First-principles data

NiPdGe₂ (space group Pmn2₁, #31) / r2SCAN+rVV10 (remark: doubtful: it includes the strain energy of another functional's geometry) / energy of mixing from NiGe and PdGe in the Pnma structure 46.00 meV/atom